First-principles data

O diffusion into the Si-terminated CoSi2(111) surface, 2.0 O atoms/nm², from its most stable site up to 2.58 Å deep to that 2.58 to 5.16 Å deep by RPBE + harmonic transition-state theory on rescaled rev-vdW-DF2 geometries and vibrations (remark: not checked against measurements; the thin clean slab is slightly more stable with its upper planes slid) → log₁₀(k/s⁻¹) at 200 °C 5.0, log₁₀(k/s⁻¹) at 300 °C 6.4, log₁₀(k/s⁻¹) at 400 °C 7.4
amorphous Ga-Zn-O with Ga:Zn = 5:1, Ga atom (bonded to 4 O; 3.83 Å from the defect) at an O vacancy holding one H (charge +1; as H on metal; the missing O was bonded to 2 Ga and 1 Zn; nearest metals Ga at 1.9 Å, Ga at 2.0 Å, Ga at 3.2 Å, Ga at 3.3 Å and Zn at 3.5 Å) by DFT-r2SCAN (remark: not checked against measurements; a learned potential made the glass; without the cell's charged background, about 0.2 eV higher per unit of positive charge; with the core hole its sign may differ) → initial-state Ga 1s core-level binding energy shift relative to the Ga average in the defect-free film 0.18 eV, ΔE_B(Ga 1s, initial state) with respect to the same site in the defect-free cell 0.02 eV
the gas-phase reaction IrHCl2 → IrCl + HCl by PBE0-D3(BJ) (remark: not checked against measurements; the saddle lies below the separated products) → ΔH‡ (298 K), one step 145.5 kJ/mol, activation entropy ΔS‡ at T = 298 K and p = 1 bar for a single step 7 J/(mol K)
cubic Y2O3, O interstitial, charge -1, spin 1/2, about C1 symmetry, nucleus: Y with 6 O at 2.24 to 2.32 Å, 3.96 Å from the atom with the most spin by DD-PBE0 on HSE06 geometries (remark: this charge is never the stable one) → local spin population from Voronoi analysis 0.001 electrons
V_OH defect (one H inside an O vacancy) in amorphous InGaZnO4, mean over 7 sites with 1 In + 1 Ga + 1 Zn around the site by DFT-HSE06 (remark: a learned potential made the glass; not checked against measurements; in r2SCAN it would probably ionise first at some sites) → smallest single-jump barrier for metal-bonded H to form a hydroxyl group, charge state +1 1.32 eV
zinc blende GaAs, N dopant on an As site adjacent to a missing Ga atom, charge -1, spin 1, about Cs symmetry by r²SCAN on HSE06 geometries → total arsenic spin population 1.69 electrons, total gallium spin population 0.28 electrons, total nitrogen spin population 0.03 electrons
Si in Fd-3m, No. 227, substitutional Ti on the Si site at the 90° Shockley partial dislocation, Burgers vector 1/6⟨112⟩, line along ⟨110⟩, glide plane (111), core structure: glide set, with the double-period reconstruction, one defect per 15.4 Å of line by DFT-r2SCAN → d_NN(Ti), bulk, q = 0 2.5 angstrom, Löwdin atomic charge on Ti in the bulk (q = 0) 0.92 e, defect-induced volume change upon relaxation in the bulk, charge 0 9.2 Å3
wurtzite AlN, Re dopant on an Al site, neutral, 1e20 defects/cm³ by PBEsol (partly with r²SCAN force constants) + T-matrix and Boltzmann transport (remark: the same calculation in r2SCAN missed its lab check) → in-plane (⊥ c) lattice thermal conductivity at room temperature 89.3 W/mK, lattice thermal conductivity along the c axis at room temperature 93.9 W/mK
amorphous InGaZnO_x (In/Ga/Zn molar ratio 1/3/2), In atom (bonded to 5 O; 2.71 Å from the defect) at an O vacancy holding one H (charge +1; as H on metal; the missing O was bonded to 1 In and 2 Ga; nearest metals Ga at 1.9 Å, Ga at 1.9 Å, In at 2.7 Å, Zn at 3.4 Å and In at 3.5 Å) by LAK on r²SCAN geometries (remark: such values missed their lab check, which had only other elements; a learned potential made the glass) → ¹¹⁵In C_Q 417 MHz
amorphous SiO2 with 4.1 OH per nm², reaction [C2H3O2]* + HfCp2Cl2 → Cl* + [C2H3O2]Hf(C5H5)2Cl (HfCp2Cl2 = dichlorobis(cyclopentadienyl)hafnium) at a full inhibitor layer of acetic acid (bound by AcOH + OH* → C2H3O2* + H2O; 3.4 per nm²), 1.45 nm² cell by ωB97M-V//r²SCAN+rVV10 (remark: not checked against measurements; one patch of a glass that a learned potential made; the slab has a lower form) → reaction energy to the fully separated products, referenced to the separated reactants 0.41 eV
gaseous TiMeCl3, name: trichloro(methyl)titanium by binary-encounter-Bethe (BEB) theory on Hartree-Fock orbitals with an ωB97M-V threshold (remark: not checked against measurements; Hartree-Fock's electronic state may differ from DFT's) → Maxwellian EII rate coefficient at kT_e = 2 eV 2.3e-16 m³/s, Maxwellian EII rate coefficient at kT_e = 3 eV 2.3e-15 m³/s, Maxwellian EII rate coefficient at kT_e = 5 eV 1.8e-14 m³/s, Maxwellian EII rate coefficient at kT_e = 10 eV 1e-13 m³/s
Ru(0001) (clean surface), reaction RuO4 → RuO4* (between the inhibitors) at a full inhibitor layer of butanethiol (bound by BuSH → C4H9S* + ½ H2; 5.7 per nm²), 1.57 nm² cell, gas at 10 Pa by transition-state theory on rev-vdW-DF2//r²SCAN+rVV10 (remark: not checked against measurements; each molecule is taken to wait as the bound ion; from a constrained structure, not a true saddle; its electronic state is in doubt; the adsorbed precursor is ionized, so this holds only at about one per cell; the inhibitors move aside, over an unknown barrier; the top may be a constrained point on the way into the layer; with estimated vibrations) → log10 of the site-normalized net reaction rate in s⁻¹ at 150 °C, with competing channels neglected -7.1, log10 of the site-normalized net reaction rate in s⁻¹ at 250 °C, with competing channels neglected -5.6, log10 of the site-normalized net reaction rate in s⁻¹ at 350 °C, with competing channels neglected -4.6